Calculated properties

Crystal & Symmetry & System & Theory & Remark & Result \\
\hline
Zr6PtSb2 & P31m & Pb atom occupying a Sb lattice site (Pb(Sb)), 1 out of 12 & DFT-r2SCAN & - & cell length a 7.861 Å; unit-cell edge length c 3.710 Å; average distance from the dopant site to its 9 nearest neighbors 3.047 Å; change in average atomic volume 0.233 % \\
SrCoSi & P4/nmm & - & DFT (LDA) & - & computed energy band gap 0.0 eV \\
ScHf2Zr3N6 & C2/m & - & DFT-PBEsol & - & θ_D^el 624.0 K \\
La5NiTe2(100) & Pbam & 12.1 Å slab & DFT-HSE06 & - & density of electronic states g(E) within roughly 0.2 eV on either side of the Fermi level 0.969 states/eV per atom \\
Hf4C2AsS & P-6m2 & - & r2SCAN+SOC & - & computed energy band gap 0.0 eV \\
TiHf2NbO8 & Cmm2 & - & DFT-r2SCAN & - & cell length a 6.712 Å; unit cell dimension b 6.777 Å; unit-cell edge length c 6.289 Å \\
ZnTe & F-43m & Re substituting for Zn, 1 in 16 & AM05 & doubtful: it includes the strain energy of another functional's geometry & energy of substitution 4.8 eV \\
Au2AgSn & P4/mmm & Cd atom occupying an Ag lattice site (Cd(Ag)), 1 out of 8 & AM05 & - & density of electronic states g(E) within roughly 0.4 eV on either side of the Fermi level 0.298 states/eV per atom \\
BaIr2Sn2(100) & P4/nmm & 9.1 Å slab & DFT-r2SCAN & - & density of electronic states g(E) within roughly 0.2 eV on either side of the Fermi level 0.568 states/eV per atom \\
Mg3Sc2SiO8 & Cm & - & rigid-ion Morse (force field) & - & Hill-averaged shear modulus G_H 63.54 GPa; isotropic Young's modulus in the Voigt–Reuss–Hill (VRH) scheme 168.8 GPa; ν_VRH 0.328; aggregate compressional wave velocity V_P 8.556 km/s; isotropic aggregate V_S 4.327 km/s; θ_D^el 646.5 K \\
ordered WVS3.5Se0.5 & P1 & Cr atom occupying a vanadium lattice site (Cr(V)) (site 1 of 2), 1 out of 4 & SOGGA11 & - & density of electronic states g(E) within roughly 0.4 eV on either side of the Fermi level 0.396 states/eV per atom; spin polarization near the Fermi level -15.57 %; net spin magnetisation per cell 0.737 μB; maximum atom-resolved spin moment 1.071 μB \\
RbSnTe2S & P-1 & - & PET-MAD-S 1.6 (machine-learned potential) & without LO-TO splitting & ω_max(Γ) 339 cm⁻¹ \\
CsKO & C2/m & (001) surface, 20.3 Å film & HISS+SOC & - & computed lowest direct band-gap energy E_dir 1.865 eV \\
Cu3AgCd2Ge2S4Se4 & C2 & - & PET-OMat-S (machine-learned potential) & - & isotropic aggregate V_S 2.049 km/s; θ_D^el 241.5 K \\
ordered CsUHf0.5Ti0.5Te5 & P2/m & - & PET-OMat-S (machine-learned potential) & - & formation energy from the elements -0.8 eV/atom \\
Fe5GaAl2 & I4/mmm & neutral vacant Ga site (Va(Ga)), 32-atom simulation cell & BEEF-vdW & - & density of electronic states g(E) within roughly 0.4 eV on either side of the Fermi level 1.020 states/eV per atom; spin polarization near the Fermi level -35.68 %; net spin magnetisation per cell 29.97 μB; maximum atom-resolved spin moment 2.356 μB \\
HfFe2Ge & Fm-3m & neutral Fe vacancy, 32-atom cell, from the pure elements & r2SCAN+rVV10 & doubtful: it includes the strain energy of another functional's geometry & formation enthalpy 2.8 eV \\
Pb2FeTaO6 & Amm2 & neutral O vacancy (next to 1 Fe and 1 Ta), 30-atom cell & DFT-HSE06 & not the ground state; doubtful: the run may have ended in a false, metastable or unconverged electronic or spin state & computed maximum bandgap in the neighbourhood of the Fermi energy 0.732 eV; computed gap between the highest occupied and lowest unoccupied levels 0.071 eV; net spin magnetisation per cell 13 μB; maximum atom-resolved spin moment 3.888 μB \\
BaMgGa3 & I-4m2 & neutral Ba-on-Mg antisite (Ba(Mg)), 25-atom cell, chemical potentials of the pure elements & DFT-PBEsol & - & formation enthalpy 1.5 eV \\
W2MoCrN4 & P-6m2 & neutral N vacancy (next to 3 Cr and 3 W), 32-atom cell, from the pure elements & DFT-r2SCAN & - & formation enthalpy 1.0 eV \\
MgRh2 & - & (10-10) film, about 13 Å thick, with In for the outermost Mg & DFT-PBEsol & - & density of electronic states g(E) within roughly 0.2 eV on either side of the Fermi level 0.859 states/eV per atom \\
La3Pd2Si2N3(100) & I4/mmm & 5.8 Å slab & DFT-PBEsol & - & electron work function 2.9 eV \\
Ca2MnTaO6 & P2_1/m & neutral vacant Ta site (Va(Ta)), 40-atom simulation cell & r2SCAN50 & - & computed gap between the highest occupied and lowest unoccupied levels 3.862 eV; net spin magnetisation per cell 11 μB; maximum atom-resolved spin moment 3.333 μB \\
ZrPt2S6 & C2/m & - & rVV10 & - & Hill-averaged shear modulus G_H 23.74 GPa; isotropic Young's modulus in the Voigt–Reuss–Hill (VRH) scheme 59.97 GPa; ν_VRH 0.263 \\